Calculated properties

| Formula | Functional | Remark | Result |
|---|---|---|---|
| Cu64P23Ti13 metallic glass | DFT-r2SCAN | a learned potential made the glass; the alloy has partly unmixed | harmonic phonon specific heat at 500 K 0.448 kJ/(kg K); harmonic phonon specific heat at 600 K 0.452 kJ/(kg K) |
| amorphous In50Sn27Ga14Al9 oxide | r2SCAN+rVV10 | a learned potential made the glass | harmonic phonon specific heat at 500 K 0.460 kJ/(kg K); harmonic phonon specific heat at 600 K 0.475 kJ/(kg K) |
| a-Si0.65Al0.23Ba0.12O1.31N0.31 | r2SCAN+rVV10 | a learned potential made the glass | harmonic phonon specific heat at 500 K 0.791 kJ/(kg K); harmonic phonon specific heat at 600 K 0.840 kJ/(kg K) |
| a-Ta2O5-BaO-ZrO2-GeO2 (21.7 mol% BaO, 18.8 mol% ZrO2 and 14.5 mol% GeO2, balance Ta2O5) | r2SCAN+rVV10 | a learned potential made the glass | harmonic phonon specific heat at 100 K 0.142 kJ/(kg K); harmonic phonon specific heat at 150 K 0.204 kJ/(kg K); harmonic phonon specific heat at 200 K 0.252 kJ/(kg K); harmonic phonon specific heat at 250 K 0.288 kJ/(kg K); harmonic phonon specific heat at room temperature 0.316 kJ/(kg K); harmonic phonon specific heat at 400 K 0.352 kJ/(kg K) |
| amorphous Hf65Ba35 oxynitride with 31% N | r2SCAN+rVV10 | a learned potential made the glass | harmonic phonon specific heat at 100 K 0.132 kJ/(kg K); harmonic phonon specific heat at 150 K 0.179 kJ/(kg K); harmonic phonon specific heat at 200 K 0.215 kJ/(kg K); harmonic phonon specific heat at 250 K 0.241 kJ/(kg K); harmonic phonon specific heat at room temperature 0.260 kJ/(kg K); harmonic phonon specific heat at 400 K 0.284 kJ/(kg K) |
| a-Bi2O3-ZrO2-Ta2O5 (37.4 mol% ZrO2 and 17.9 mol% Ta2O5, balance Bi2O3) | r2SCAN+rVV10 | a learned potential made the glass | harmonic phonon specific heat at 500 K 0.315 kJ/(kg K); harmonic phonon specific heat at 600 K 0.323 kJ/(kg K) |
| Zr61Si39 metallic glass | DFT-r2SCAN | a learned potential made the glass | harmonic phonon specific heat at 500 K 0.362 kJ/(kg K); harmonic phonon specific heat at 600 K 0.365 kJ/(kg K) |
| a-Ta2O5-TeO2 (34.2 mol% Ta2O5, balance TeO2) | r2SCAN+rVV10 | a learned potential made the glass | harmonic phonon specific heat at 500 K 0.378 kJ/(kg K); harmonic phonon specific heat at 600 K 0.391 kJ/(kg K) |
| a-ZnO-Ga2O3-GeO2 (16.7 mol% GeO2 and 11.1 mol% Ga2O3, balance ZnO) | r2SCAN+rVV10 | a learned potential made the glass | harmonic phonon specific heat at 500 K 0.577 kJ/(kg K); harmonic phonon specific heat at 600 K 0.595 kJ/(kg K) |
| a-Y2O3-ZnO-SiO2 (32.1 mol% SiO2 and 23.5 mol% Y2O3, balance ZnO) | r2SCAN+rVV10 | a learned potential made the glass | harmonic phonon specific heat at 100 K 0.224 kJ/(kg K); harmonic phonon specific heat at 150 K 0.329 kJ/(kg K); harmonic phonon specific heat at 200 K 0.408 kJ/(kg K); harmonic phonon specific heat at 250 K 0.467 kJ/(kg K); harmonic phonon specific heat at room temperature 0.512 kJ/(kg K); harmonic phonon specific heat at 400 K 0.572 kJ/(kg K) |
| amorphous Ge35Te50Se15 | r2SCAN+rVV10 | a learned potential made the glass | harmonic phonon specific heat at 500 K 0.243 kJ/(kg K); harmonic phonon specific heat at 600 K 0.244 kJ/(kg K) |
| a-Ge40S31Te16As13 | r2SCAN+rVV10 | a learned potential made the glass | harmonic phonon specific heat at 100 K 0.227 kJ/(kg K); harmonic phonon specific heat at 150 K 0.280 kJ/(kg K); harmonic phonon specific heat at 200 K 0.309 kJ/(kg K); harmonic phonon specific heat at 250 K 0.325 kJ/(kg K); harmonic phonon specific heat at room temperature 0.335 kJ/(kg K); harmonic phonon specific heat at 400 K 0.346 kJ/(kg K) |